DFT results

We ran r²SCAN on Pb replacing Al (PbAl) in indium aluminum nitride InAl7N8 (Cm) (an ordered alloy, on the 2a site with 4 N neighbours at a mean 1.91 Å) and found that its Q_Bader(Pb), q = +1 is 1.59 e, its Q_Bader(Pb), q = 0 is 1.21 e and its Q_Bader(Pb), q = -1 is 0.95 e.